HSE06 gives a H interstitial defect (H_{i}) in melt-quenched amorphous O66.67Te33.33 (average over sites) (remark: this method missed its lab check; a learned potential made the glass) a vertical level position in the gap measured from EV, charge change 0 to +1 of 1.01 eV, an EC − Et, vertical transition 0 → +1 of 2.92 eV, a vertical level position in the gap measured from EV, charge change 0 to -1 of 3.38 eV and an EC − Et, vertical transition 0 → -1 of 0.53 eV.